{"formula": "rhombohedral ZnNiFe4O8", "sg": "No. 160", "xc": "r2SCAN+U", "site moments (Zn) [μB]": 0.03, "site moments (Ni) [μB]": -1.62}
{"formula": "Hf2Zr7", "sg": "P-62m", "xc": "r2SCAN", "mean Bader charge (Hf) [e]": -0.91, "mean Bader charge (Zr) [e]": 0.26}
{"formula": "orthorhombic MgZnSnO4", "sg": "No. 74", "xc": "r2SCAN", "mean Bader basin volume (Mg) [Å³]": 4.5, "mean Bader basin volume (Zn) [Å³]": 11.2, "mean Bader basin volume (Sn) [Å³]": 9.8, "mean Bader basin volume (O) [Å³]": 13.7}
{"formula": "Cu2AsO4", "sg": "I41/amd", "xc": "r2SCAN+U", "magnetisation [T]": 0.15, "spin polarisation at Fermi level [%]": -100}
{"formula": "hexagonal Y3PtAl3Si2", "sg": "No. 189", "xc": "r2SCAN", "volume [Å³/atom]": 19.4}
{"formula": "orthorhombic Ca2MgS3", "sg": "No. 71", "xc": "r2SCAN", "distance to the next valence band [eV]": 0.00}
{"formula": "tetragonal Zr4RuZn3", "sg": "No. 123", "xc": "r2SCAN", "electrons per atom (filled shells, Zr 4d)": 3.4, "band centre from the Fermi level (filled shells, Zr 4d) [eV]": -2.06, "electrons per atom (filled shells, Ru 4d)": 7.4, "band centre from the Fermi level (filled shells, Ru 4d) [eV]": -2.88, "electrons per atom (filled shells, Zn 3d)": 9.9, "band centre from the Fermi level (filled shells, Zn 3d) [eV]": -7.37}
{"formula": "monoclinic Ba2Cu2PuS5", "sg": "No. 12", "xc": "r2SCAN", "band centre from the valence band top (filled shells, Pu 5f) [eV]": -1.56, "electrons per atom (filled shells, S 3p)": 5.0, "band centre from the valence band top (filled shells, S 3p) [eV]": -2.93}
{"formula": "monoclinic Ba2Cu2NpSe5", "sg": "No. 12", "xc": "r2SCAN+rVV10", "calculated band gap [eV]": 0.57}
{"formula": "triclinic Zr2ON2", "sg": "No. 1", "xc": "r2SCAN", "energy above hull [meV/atom]": 0.0, "cohesive energy [eV/atom]": 7.16, "density [g/cm³]": 5.76}
{"formula": "orthorhombic BaLa2Te4", "sg": "No. 62", "xc": "r2SCAN+rVV10", "distance to the next valence band [eV]": 0.02}
{"formula": "trigonal Hf3ZrSb2As2", "sg": "No. 156", "xc": "r2SCAN", "states at Fermi level with spin-orbit coupling [per eV per atom]": 0.24}
{"formula": "Ag4MgO6", "sg": "R-3m", "xc": "r2SCAN", "electrons per atom (filled shells, Ag 4d)": 9.3, "band centre from the valence band top (filled shells, Ag 4d) [eV]": -4.11, "electrons per atom (filled shells, O 2p)": 5.0, "band centre from the valence band top (filled shells, O 2p) [eV]": -3.45}
{"formula": "monoclinic Ba2B5O9(OH)", "sg": "No. 14", "xc": "r2SCAN shifted to the HSE06 gap", "refractive index at 589 nm (along b)": 1.62, "refractive index at 589 nm (nearly perpendicular to the bc plane)": 1.66, "refractive index at 589 nm (at 7° from c)": 1.67}
{"formula": "tetragonal Sc5P4Se", "sg": "No. 87", "xc": "r2SCAN", "interband ε2 (0.5 eV)": 1.9, "interband ε2 (0.75 eV)": 1.2, "interband ε2 (1 eV)": 1.3, "interband ε2 (1.25 eV)": 3.8, "interband ε2 (1.5 eV)": 8.0, "interband ε2 (2 eV)": 9.7}
{"formula": "monoclinic BaVO3", "sg": "No. 8", "xc": "r2SCAN+U", "elastic constant (C46) [GPa]": 6.0}
{"formula": "rhombohedral NiIn2SnO6", "sg": "No. 146", "xc": "r2SCAN+U", "formation energy [eV/atom]": -1.77}
{"formula": "hexagonal Na3LaMn3O3(AsO4)3", "sg": "No. 176", "xc": "HSE06", "calculated least direct gap [eV]": 3.26}
{"formula": "trigonal Rb3AgMn2Br8", "sg": "No. 164", "xc": "r2SCAN+U+rVV10", "net magnetic moment [μB/atom]": 0.00}
{"formula": "orthorhombic BaIrAl4", "sg": "No. 51", "xc": "r2SCAN", "volume [Å³/atom]": 21.6}
{"formula": "orthorhombic TaPtS5", "sg": "No. 63", "xc": "r2SCAN+rVV10", "interband ε2 (3 eV)": 11, "interband ε2 (5 eV)": 8.3}
{"formula": "monoclinic FeAs2O6", "sg": "No. 12", "xc": "r2SCAN+U", "bulk over shear modulus": 2.15, "longitudinal sound speed [km/s]": 6.94, "transverse sound speed [km/s]": 3.72, "mean sound speed [km/s]": 4.15, "Debye temperature [K]": 570, "minimum lattice thermal conductivity [W/(m K)]": 1.7}
{"formula": "ScMgCu4In2", "sg": "P4/mmm", "xc": "r2SCAN", "reflectance (450 nm) [%]": 48, "reflectance (550 nm) [%]": 61, "reflectance (633 nm) [%]": 64, "reflectance (650 nm) [%]": 64}
{"formula": "triclinic Rb2HgIn2I6", "sg": "No. 2", "xc": "r2SCAN+rVV10", "quadrupole coupling size (In) [MHz]": 294, "highest NQR line (In) [MHz]": 48.9}
{"formula": "orthorhombic Ag14ZnSb", "sg": "No. 38", "xc": "r2SCAN", "states at the Fermi level [per eV per atom]": 0.24}
{"formula": "Ti2PdAu2", "sg": "C2/m", "xc": "r2SCAN", "mean Bader charge (Ti) [e]": 1.45, "mean Bader charge (Pd) [e]": -0.75, "mean Bader charge (Au) [e]": -1.08}
{"formula": "trigonal Sn2MoO6", "sg": "No. 150", "xc": "r2SCAN+U", "mean Bader charge (Sn) [e]": 2.60, "mean Bader charge (Mo) [e]": 2.40, "mean Bader charge (O) [e]": -1.27}
{"formula": "Ti2TaCo3", "sg": "Imma", "xc": "r2SCAN", "resistivity times mean free path along worst axis [×10⁻¹⁶ Ω m²]": 15.0, "spin polarisation of current [%]": 22}
{"formula": "orthorhombic Cs2BaTlSb2", "sg": "No. 26", "xc": "r2SCAN+rVV10", "mean Bader basin volume (Cs) [Å³]": 39.0, "mean Bader basin volume (Ba) [Å³]": 30.6, "mean Bader basin volume (Tl) [Å³]": 33.7, "mean Bader basin volume (Sb) [Å³]": 50.8}
{"formula": "tetragonal Sr2Au3Zn4Al", "sg": "No. 115", "xc": "r2SCAN", "formation energy [eV/atom]": -0.50}
{"formula": "cubic ScRuRhGa", "sg": "No. 216", "xc": "r2SCAN", "mean Bader charge (Sc) [e]": 1.54, "mean Bader charge (Ru) [e]": -0.86, "mean Bader charge (Rh) [e]": -0.99, "mean Bader charge (Ga) [e]": 0.31}
{"formula": "rhombohedral CsRbV2Cl8", "sg": "No. 148", "xc": "r2SCAN+U+rVV10 shifted to the HSE06 gap", "refractive index at long wavelengths": 1.68, "electronic permittivity": 2.81, "refractive index at 589 nm": 1.71, "birefringence at long wavelengths": 0.001, "birefringence at 589 nm": 0.002, "Abbe number": 26}